HfCuSi2, (100)-cut slab, about 7 Å thick, with Au for the outermost Cu by SOGGA → density of states within about 0.2 eV of the Fermi level 0.543 states/eV per atom
Sr2NiGe2 (space group C2/m), (010) surface, 4.3 Å film by r2SCAN+SOC → density of states within about 0.2 eV of the Fermi level 0.703 states/eV per atom
TaVW4 (space group P4/mmm, no. 123), (110) face, 4.4 Å film by PBEsol → density of states within about 0.2 eV of the Fermi level 1.259 states/eV per atom
Zr2Nb2C3 (space group R-3m) by v2-sregTM → density of states within about 0.2 eV of the Fermi level 0.538 states/eV per atom
AgCu2Zn3 (space group P4/mmm, no. 123), (110) face, 4.0 Å film by HSE06 (remark: doubtful) → density of states within about 0.2 eV of the Fermi level 0.317 states/eV per atom
Zr4AuGaN2 (space group P-6m2, no. 187), (11-20) face, 6.5 Å film by HSE06 → density of states within about 0.2 eV of the Fermi level 0.502 states/eV per atom
Sc4PS4 (space group I4/m, no. 87), (110) face, 5.8 Å film by LDA → density of states within about 0.2 eV of the Fermi level 0.628 states/eV per atom
Y3RhAl3Sn2 (space group P-62m, no. 189), (10-10) face, 12.4 Å film by PBEsol → density of states within about 0.2 eV of the Fermi level 0.506 states/eV per atom